Crystal & Space group & Case & Method & Remark & Result \\
\hline
HfO2/SiO2 on Si(110) & - & O atom (bonded to 4 Hf at 2.07 to 2.43 Å; 2.7 Å from the defect's centre; 4.2 Å into the amorphous HfO2 from the SiO2/HfO2 interface nearest the channel's lower face) at an O vacancy (charge +1; spin moment 1 μB; 4.8 Å into the amorphous HfO2 from the SiO2/HfO2 interface nearest the channel's upper face) in a stack & DFT-HSE06 & one small model of the interface & IAO-derived net atomic charge q(O) in the ground state -0.81 e \\
amorphous SiO₂ with 4.1 OH groups per square nanometer & - & reaction O-H* + O-SiHMe2* → (O)2SiMe2* + H2 (later ligand exchange; following O-H* + SiH2Me2 → O-SiHMe2* + H2; the grafted Si is bonded to one O of the surface), 1.45 nm² cell & HSE06-D3(BJ)//r2SCAN+rVV10 & r2SCAN+rVV10 missed its lab check on barriers; one patch of a glass that a learned potential made & activation energy barrier (E_a) 1.72 eV; E_a,rev (from adsorbed products) 2.25 eV \\
missing O atom with F added, near the boundary of amorphous HfO₂ on amorphous SiO₂ & - & 5.5 Å into the amorphous SiO2 from interface 1 & DFT-HSE06 & one site in one model & total spin magnetisation in charge state -1 0.00 μ_B; F–Si bond length, the shortest bond of the F atom, in charge state -1 1.684 angstrom; IAO partial charge on F (charge state -1) -0.59 e \\
zero-bias MIM junction of FE HfO₂(001) (Pca2_1) with W(110) on both sides & - & 8 cation planes thick, bcc W strained to fit the film, abrupt single-domain model, polarization counted from cubic fluorite, with 1 O added for each outermost cation at its top interface, polarized away from the top interface & PBEsol with a finer k-mesh on r2SCAN+rVV10 geometries & the same calculation in HSE06 missed its lab check & electron SBH at the interface on the tail side of the polarization vector 1.79 eV; electron Schottky barrier height with polarization pointing toward the interface 2.04 eV; E_F − E_V at the interface that the polarisation points away from 2.59 eV; hole SBH at the interface on the head side of the polarization vector 2.35 eV \\
Ge(100)-(2×1), with one SH and one H on each dimer, and every SH on the same side of the row & - & band of the Ge-H stretch of GeH bonded to three Ge (4 modes per cell) at the reacting site after the step S-H* + HfCl4 → S-HfCl3* + HCl, 1.3 nm² cell & DFT-PBEsol & not checked against measurements; the product may have lower forms; rough, from few k-points & absolute IR intensity A per cell (E ∥ surface, both directions summed) 120 km/mol \\
GaN(0001) with 0.75 ML NH₂ and 0.25 ML NH₃ together capping every top Ga atom & - & C atom (in C5HF6O2, which has no bond to the surface; bonded to O and 2 C; one of 2 alike) of reacted hexafluoroacetylacetone (enol) (split into C5HF6O2 (with no bond to the surface) and H (on N)), coverage 0.95 per nm² & PBEsol ΔSCF on r2SCAN+rVV10 geometries & its lab check passed, but had no case like this; the slab has an unscreened polarization field; the slab's own field lowers the top's lines by roughly 0.2 eV against the substrate's; other products may be lower & C 1s binding energy (referenced to the vacuum level of the adsorbate-free surface, calibrated to one measured line) 291.03 eV \\
silicon carbide & P6₃mc, no. 186 & lattice C atom given an initial recoil energy, 4H polytype, on one of the polytype's inequivalent sites, bonded to 4 Si, 192-atom cell at 0 K, kicked about 3° off [0001], 68° from pointing at a bonded neighbour, on a line that passes 0.2 Å from the Si atom 3.1 Å ahead, one trajectory after a recoil of 97.2 eV & r2SCAN molecular dynamics & - & instantaneous KE of the primary recoil (t = 2.28 fs) 92.40 eV; instantaneous KE of the primary recoil (t = 3.15 fs) 89.46 eV; instantaneous KE of the primary recoil (t = 4.93 fs) 75.72 eV; instantaneous KE of the primary recoil (t = 7.28 fs) 7.41 eV; instantaneous KE of the primary recoil (t = 10.55 fs) 20.88 eV; instantaneous KE of the primary recoil (t = 16.06 fs) 17.08 eV \\
protolytic elimination of HCl from SiCl₄ + (CH₃)₂NNH₂ to form SiCl₃NHN(CH₃)₂ in the gas phase & - & - & ωB97M-V//ωB97X-D3(BJ) & this method missed its lab check on activation energies & H(TS) − H(separated reactants) at 298 K on the singlet (S = 0) surface 65.3 kJ mol⁻¹ \\
a-In-Zn-O (cation ratio In:Zn = 2:1) & - & Zn atom (bonded to 3 O and 1 H; to 4 O without the defect; 1.67 Å from the defect) at an O vacancy holding one H (charge -1; as H on metal; the missing O was bonded to 2 In and 2 Zn; nearest metals Zn at 2.1 Å, Zn at 2.2 Å, In at 2.5 Å, In at 2.5 Å and In at 3.2 Å) & HSE06 on r2SCAN geometries & such values missed their lab check; a learned potential made the glass; the structure isn't a minimum in HSE06; it may ionize in a larger cell; metals trap two of the electrons, and in HSE06 such forms are almost never as stable as charge +1; includes a lasting rearrangement of the glass & nuclear quadrupole coupling constant C_Q of ⁶⁷Zn -16.3 MHz \\
silicon-I & - & Sb_{Si}–Sb_{Si} pair, net spin 0 μB at charge +2 and 1 μB at charge +1 & DFT-HSE06 & the pair isn't bound at some charges; depends on the cell's size; from an extrapolated curve; such barriers missed their lab check, and real ones can be far lower & classical e⁻ capture barrier (CCD curve crossing, q_initial = +2) 1.99 eV \\
dissociation of adsorbed Ni(CO)₄ into adsorbed Ni(CO)₃ and CO on mixed Al/Ni-terminated NiAl(110) precovered with 12.8 aluminum atoms per nm² & - & 0.94 nm² cell & harmonic transition-state theory on optB88-vdW//rev-vdW-DF2 & the same calculation in rev-vdW-DF2 missed its lab check on clean surfaces' barriers; the surface itself rearranges; the saddle has no imaginary mode on a rigid slab & log10 of the reverse reaction rate per site in s⁻¹ at unit coverages and 300 °C 5.2 \\
beta-silicon nitride & - & Hf_{Si}–O_{N} pair, charge -3, on the N site with 3 Si at 1.73 to 1.74 Å, atom: Hf with 1 O at 1.99 Å and 3 N at 2.08 to 2.22 Å, part of the defect & PBEsol ΔSCF on r2SCAN geometries & such values missed their lab check, which had only other elements; the frozen core may make Hf's shifts 10 to 20% too large & Hf 4f BE shift referenced to the hafnium-on-silicon defect with charge 0 -2.04 eV \\
C on Si's site near the interface of SiO2 on the polar faces of 4H-SiC & - & 5.2 Å into the amorphous SiO2 from interface 2, the C face, (000-1), of 4H-SiC against SiO2, at a site bonded to 4 O & HISS & one site in one model; the same calculation in HSE06 missed its lab check & thermodynamic charge-state transition energy (+1/0) measured from the valence band top of 4H-SiC 0.06 eV \\
monoclinic HfO2 & P21/c & Sr on Hf's site next to Ta on Hf's site, charge 0, spin 1/2, about C1 symmetry, nucleus: Hf with 7 O at 2.02 to 2.46 Å, 2.03 Å from the atom with the most spin & DFT-HSE06 & - & net spin within the atom's Voronoi cell -0.016 electrons; site-projected net spin of s character (PAW sphere) -0.001 electrons; p contribution to the site's PAW-sphere spin magnetisation -0.001 electrons; integrated d spin density inside the atomic PAW sphere -0.015 electrons \\
BN & F-43m & interstitial Fe, charge -1, 1 unpaired electron & DFT-r2SCAN & - & smallest eigenvalue of the on-site force-constant matrix of Fe 30.6 eV/Å²; intermediate principal on-site spring constant k_mid of iron 36.3 eV/Å²; largest eigenvalue of the on-site force-constant matrix of Fe 74.5 eV/Å² \\
freestanding (001)-oriented film of θ-phase Al₂O₃ (C2/m, 6 cation layers thick) & - & indexed on a 11.8 × 2.9 × 5.6 Å cell, in-plane lattice relaxed, with areas as cut, bare & PBEsol on r2SCAN+rVV10 geometries & not checked against measurements & surface energy per unit area (mean of both faces) 1.89 J m-2 \\
gaseous W(OH)BrCl4 & - & - & ωB97X-D3(BJ) & - & electric dipole magnitude 2.03 D \\
HfS2 (P-3m1) with V on 4.17% of the Hf sites (6.2×10²⁰ cm⁻³) & - & bulk layered crystal, periodic array of neutral dopants, at the undoped r2SCAN+rVV10 lattice, no spin-orbit coupling & LAK on r2SCAN+rVV10 geometries & not checked against measurements & theoretical mean energy of the minority-spin in-gap impurity band above the valence band maximum 1.46 eV; theoretical E_min − E_V for the minority-spin impurity band in the band gap 1.37 eV; theoretical minority-spin in-gap impurity band maximum above the valence band edge 1.49 eV; electron filling of the in-gap impurity band (minority spin) 0.0 %; proportion of the impurity-induced minority-spin gap states residing on vanadium 69 %; contribution of the atoms neighboring V to the minority-spin in-gap impurity band 7 % \\
the reaction Ni(tmeda)(C2H4)Cl* → Ni(tmeda)Cl* + C2H4* on Ni(111) & - & tmeda: tetramethylethylenediamine & r2SCAN+rVV10//rev-vdW-DF2 & the same calculation in rev-vdW-DF2 missed its lab check; the path may rise further; only an estimate, as no saddle converged; further bonds break past the saddle & energy barrier for the surface reaction from the adsorbed initial state 0.48 eV \\
hydrogenated amorphous silicon carbonitride (SiCN:H) with 21% H (modelled as Si46N32C26H28) & - & one H2O molecule, at one cell's bottleneck, in a ring of 10 Si, 6 C and 4 N atoms, centred 1.71 Å from the nearest atom of the undisturbed glass, closest contact H to H 1.60 Å & rev-vdW-DF2 on r2SCAN+rVV10 geometries & not checked against measurements; the glass is a bond-switching model; for the intact gas, which may also react with the glass & E_TS − E_gas for permeation (TS: highest point of the easiest path through the glass, gas: free-gas reference state) 0.08 eV; E_a for diffusion (highest transition state on the easiest route through the glass vs. the most stable site) 1.09 eV \\
hydroxylated hexagonal La2O3(0001), with 10.0 OH per nm² & - & C atom (in C9H24N3Zr; bonded to 3 H and N; one of 3 alike) of the adsorbed product of the step O-H* + Zr(NEtMe)4 → O-Zr(NEtMe)3* + HNEtMe, coverage 0.83 per nm² & HSE06 ΔSCF on r2SCAN+rVV10 geometries & not checked against measurements; one of several forms of this termination; the surface is metastable, as it has a lower form; the product may have lower forms; a little less sure, as it converged slowly & ΔE_B(C 1s) referenced to the mean of 4 C atoms bonded to 3 H and N in gas-phase TEMAZ -1.45 eV \\
an extra Au atom in amorphous Al2O3 & - & charge +1, mean over cells' lowest sites & DFT-r2SCAN & this method missed its lab check; a learned potential made the glass & d_min(Au–X), X = any neighbouring atom 2.06 angstrom \\
cubic boron arsenide & - & point defect Ca_{B} & G0W0 from r2SCAN + r2SCAN relaxation energies & not converged with the cell's size; not checked against measurements & donor level (+1/0) above E_v 0.48 eV; acceptor level (0/-1) above E_v 0.86 eV \\
aqueous cleavage of the Sn-O bond of Sn(OH)3-OSn(OH)2CH3 (a cluster model of a tin-oxo resist) by F⁻ & - & 3 further explicit waters, etchant at 1 mol/L, a path on which the metal first binds the new group & ωB97M-V/SMD//B3LYP-D4 & this method missed its lab check; includes the metal's uptake of water; the metal may hold too few waters; forms with a further bridge, which can be much lower, were left out & electronic energy of the pre-reaction complex with respect to the separated reactants -133.7 kJ mol⁻¹ \\
freestanding Hf₀.₅Zr₀.₅O₂ membrane with (100) faces and 6 cation layers, derived from the polar oIII polymorph (Pca2_1) & - & polar axis c, Hf and Zr in alternate planes, with 2 × (O added as a peroxide) on each face per 26 Å² cell & one-shot HSE06 on r2SCAN+rVV10 orbitals and geometries & not checked against measurements; the bare film is only metastable & E_ads per O bound as peroxide (vs. bare film + O₂, negative if favorable) 0.539 eV; IE shift vs. bare film (from bulk E_v, avg. of both faces) 1.16 eV \\
IGZO & P2/m, no. 10 & Al_{Ga}–Oᵢ pair, with its cations ordered, net spin 1 μB at charge -1 and 0 μB at charge -2, in a metastable form at charge -2 & DFT-HSE06 & one charge is never the lowest (negative U); the pair isn't bound at some charges & double acceptor level (-1/-2) above E_v 2.38 eV; double acceptor level (-1/-2) below E_c 0.64 eV \\
amorphous 2:3:1 indium-gallium-zinc oxide & - & O atom (bonded to 2 Ga and 1 Zn; 1.67 Å from the defect) at interstitial H (charge +1; as a hydroxyl; nearest metals Ga at 2.5 Å, Ga at 2.6 Å, Ga at 2.6 Å, Zn at 2.7 Å and In at 2.8 Å) & LAK on r2SCAN geometries & such values missed their lab check; a learned potential made the glass; the sign means little, as η is near 1 & nuclear quadrupole coupling constant C_Q of ¹⁷O -4.23 MHz \\
2H-stacked MoTe₂ (P63/mmc) in which phosphorus substitutes for 1% of the tellurium atoms (impurity density 2.6×10²⁰ cm⁻³) & - & bulk layered crystal, periodic array of neutral dopants, at the undoped r2SCAN+rVV10 lattice, no spin-orbit coupling & LAK on r2SCAN+rVV10 geometries & not checked against measurements & energy of the conduction valley at K relative to the band edge in the undoped host 0.171 eV; change in the K-point conduction valley energy measured from the band edge due to doping -0.019 eV; depth of the K hole valley below the top of the valence band in the undoped host 0.025 eV \\
diffusion of titanium along a Σ7 (321)[1̄11] symmetrical tilt grain boundary in face-centered cubic rhodium & - & - & DFT-PBEsol & the same calculation in r2SCAN missed its lab check & activation energy for migration of the Ti–vacancy pair on Rh sites along [1̄11] 0.97 eV; activation energy for migration of the Ti–vacancy pair on Rh sites along [14̄5] 1.09 eV; Ti interstitial(cy) migration barrier along [1̄11] 1.39 eV; Ti interstitial(cy) migration barrier along [14̄5] 1.39 eV \\
amorphous 3:2:1 indium-gallium-zinc oxide & - & Ga atom (bonded to 4 O at 1.83 to 1.90 Å), defect-free, quenched sample 6 & r2SCAN with semicore states & such values missed their lab check; a learned potential made the glass & NQCC C_Q for Ga-71 17.4 MHz \\
molybdenum mononitride & Pnma, no. 62 & point defect Bi_{Mo}, rich limits set by the pure elements or spontaneous vacancies, ignoring other compounds & RPBE on r2SCAN geometries & not checked against measurements; the perfect host can distort, which makes this less sure & dissolution energy of Bi from bulk Bi (Mo-rich) 5.71 eV; dissolution energy of Bi from bulk Bi (N-rich) 5.27 eV \\
MeCp–SiI₂ bond breaking, cyclo[C(CH₃)(SiI₂)CHCHCHCH]* → (MeCp)* + SiI₂*, on Si-terminated ZrSi₂ (021) (lattice parameters c < a < b) & - & - & harmonic transition-state theory on rev-vdW-DF2 & this method missed its lab check on barriers & log10 of the rate constant of the forward reaction in s⁻¹ at 200 °C 11.0; log10 of the rate constant of the forward reaction in s⁻¹ at 300 °C 11.6; log10 of the rate constant of the forward reaction in s⁻¹ at 400 °C 12.0; log10 of the reverse reaction rate per site in s⁻¹ at unit coverages and 300 °C 3.4 \\